Co₁₀Pd₅Ni [Pm], +2% uniaxial strain along [001], other dimensions held / DFT-PBEsol / density of electronic states g(E) within roughly 0.4 eV on either side of the Fermi level 0.983 states/eV per atom / spin polarization around the Fermi energy -68.18 % / highest spin moment of any atom 1.887 μ_B / E(ε) − E(0) 5.546 meV/atom / uniaxial stress σ (positive in tension) 7.192 GPa